- Al substituting for Co at the coincidence interface of Si-terminated CoSi2(111) with Si-terminated 3C-SiC(111), one solute atom per 1.10 nm², matched at 9:13 surface cells, rotated by 13.9°, SiC strained by 1.5% and 1.5%: r²SCAN (remark: not checked against measurements; an idealized interface, with no sites tried inside the SiC) substitutional-solute segregation energy to the CoSi2 fracture surface from bulk CoSi2 (negative for favorable segregation) -1.95 eV